Simulation summary

At the PBEsol level, ordered Cu2ZnGeS2Te1.5Se0.5 (P1) shows an energy of mixing from Cu2ZnGeS2Te2 and Cu2ZnGeS2Se2 in the C2 structure of 6.230 meV/atom.
According to r²SCAN, Cu2ZnGeS2TeSe (P1) has an energy of mixing from Cu2ZnGeS2Te2 and Cu2ZnGeS2Se2 in the C2 structure of 7.714 meV/atom.